According to DFT (r2SCAN), NaAc(SO₄)₂ (P1̄) has a mean Bader charge (Na) of 0.92 e, a mean Bader charge (Ac) of 2.46 e, a mean Bader charge (S) of 4.08 e and a mean Bader charge (O) of -1.44 e.
At the DFT (r2SCAN) level, Y₂Ru₃RhSi₄ (P4̄m2) shows a mean Bader charge (Y) of 1.80 e, a mean Bader charge (Ru) of -1.15 e, a mean Bader charge (Rh) of -1.17 e and a mean Bader charge (Si) of 0.25 e.
According to DFT (r2SCAN), SrMnRuGe₂ (I4̄m2) has a mean Bader charge (Sr) of 1.38 e, a mean Bader charge (Mn) of 0.55 e, a mean Bader charge (Ru) of -0.61 e and a mean Bader charge (Ge) of -0.66 e.
According to DFT (r2SCAN), ordered Mg₀.₅Zn₀.₅Al (I4/mmm) has a mean Bader charge (Mg) of 1.55 e, a mean Bader charge (Zn) of -0.78 e and a mean Bader charge (Al) of -0.38 e.
According to r2SCAN+U+rVV10, TlBiVCl₆ (P3̄1c) has a mean Bader charge (Tl) of 0.79 e, a mean Bader charge (Bi) of 1.76 e, a mean Bader charge (V) of 1.45 e and a mean Bader charge (Cl) of -0.67 e.
At the DFT (r2SCAN) level, Mg₃Ga₂ (P4/mbm) shows a mean Bader charge (Mg) of 1.45 e and a mean Bader charge (Ga) of -2.17 e.
According to DFT (r2SCAN), NaCuZrSe₃ (Pnma) has a mean Bader charge (Na) of 0.88 e, a mean Bader charge (Cu) of 0.30 e, a mean Bader charge (Zr) of 2.02 e and a mean Bader charge (Se) of -1.07 e.
According to DFT (r2SCAN), Ca₂MgAu₃Al₄ (P4̄m2) has a mean Bader charge (Ca) of 1.41 e, a mean Bader charge (Mg) of 1.46 e, a mean Bader charge (Au) of -2.79 e and a mean Bader charge (Al) of 1.02 e.
According to r2SCAN+rVV10, P2Se3 (P21/c) has a mean Bader charge (P) of 0.37 e and a mean Bader charge (Se) of -0.24 e.
At the DFT (r2SCAN) level, Sc4PtIn3 (P4/mmm) shows a mean Bader charge (Sc) of 1.40 e, a mean Bader charge (Pt) of -1.93 e and a mean Bader charge (In) of -1.23 e.
According to DFT (r2SCAN), Co₅Si (Cmmm) has a mean Bader charge (Co) of -0.05 e and a mean Bader charge (Si) of 0.27 e.
At the DFT (r2SCAN) level, Hf₅Rh₆In (Immm) shows a mean Bader charge (Hf) of 1.67 e, a mean Bader charge (Rh) of -1.44 e and a mean Bader charge (In) of 0.29 e.
According to DFT (r2SCAN), HfZnPN (R3̄m) has a mean Bader charge (Hf) of 2.35 e, a mean Bader charge (Zn) of 0.64 e, a mean Bader charge (P) of -1.24 e and a mean Bader charge (N) of -1.74 e.
At the DFT (r2SCAN) level, ThCN (C2/m) shows a mean Bader charge (Th) of 2.48 e, a mean Bader charge (C) of -0.74 e and a mean Bader charge (N) of -1.73 e.
According to DFT (r2SCAN), EuCuP (P63/mmc) has a mean Bader charge (Eu) of 1.38 e, a mean Bader charge (Cu) of -0.11 e and a mean Bader charge (P) of -1.27 e.
At the DFT (r2SCAN) level, MgRh₄ (I4/m) shows a mean Bader charge (Mg) of 1.60 e and a mean Bader charge (Rh) of -0.40 e.
At the DFT (r2SCAN) level, Lu₂CoGe₂ (C2/m) shows a mean Bader charge (Lu) of 1.56 e, a mean Bader charge (Co) of -0.78 e and a mean Bader charge (Ge) of -1.17 e.
At the DFT (r2SCAN) level, Sc₃NbCo₈ (R3m) shows a mean Bader charge (Sc) of 1.48 e, a mean Bader charge (Nb) of 0.89 e and a mean Bader charge (Co) of -0.67 e.
According to DFT (r2SCAN), CuAgAl (I4mm) has a mean Bader charge (Cu) of -0.70 e, a mean Bader charge (Ag) of -0.74 e and a mean Bader charge (Al) of 1.44 e.
At the r2SCAN+rVV10 level, ordered VTe₁.₅Se₀.₅ (Pm) shows a mean Bader charge (V) of 1.19 e, a mean Bader charge (Te) of -0.51 e and a mean Bader charge (Se) of -0.84 e.
At the DFT (r2SCAN) level, Li₃PmY₂S₆ (C2/m) shows a mean Bader charge (Li) of 0.91 e, a mean Bader charge (Pm) of 1.94 e, a mean Bader charge (Y) of 2.02 e and a mean Bader charge (S) of -1.45 e.
According to DFT (r2SCAN), In₂Ga₃Bi (C2/m) has a mean Bader charge (In) of 0.21 e, a mean Bader charge (Ga) of -0.04 e and a mean Bader charge (Bi) of -0.30 e.
According to DFT (r2SCAN), CaHfAu2 (P4/mmm) has a mean Bader charge (Ca) of 1.39 e, a mean Bader charge (Hf) of 1.83 e and a mean Bader charge (Au) of -1.61 e.
According to DFT (r2SCAN), Ti₃CTe₃ (P2₁/m) has a mean Bader charge (Ti) of 1.50 e, a mean Bader charge (C) of -2.14 e and a mean Bader charge (Te) of -0.79 e.